Simulation summary

orthorhombic LiV2Cr2Co2B12 (space group Immm, No. 71), treated as non-magnetic / r²SCAN / energy of formation: -0.5 eV/atom
orthorhombic Co5SiP2 (space group Pbam, No. 55) / r2SCAN+rVV10 / largest atomic moment: 0.95 μB / magnetisation: 0.43 T / size of the spin polarisation at Fermi level: 34 % / lead of parallel spins over the best other order: 23 meV per magnetic atom
orthorhombic HfNb2O7 (space group Pnma, No. 62) / r2SCAN+rVV10 / energy of formation: -3.2 eV/atom
monoclinic V2O5 (001) (space group P21/m, No. 11) / r2SCAN+rVV10 / ionization energy: 9.0 eV
monoclinic SrMg2O3 (space group P21/m, No. 11) / r²SCAN / density: 3.87 g/cm³ / energy above competing phases: 84 meV/atom / cohesive energy: 5.18 eV/atom
hexagonal TbH3 / r²SCAN / volume: 10 Å³/atom
cubic TiPdSb (space group F-43m, No. 216) / r2SCAN+rVV10 (remark: the magnetic order is undecided) / net moment: 0.0 μB/atom
monoclinic CsAgI2 (010) (space group C2/c, No. 15) / r²SCAN / ionization energy: 5.5 eV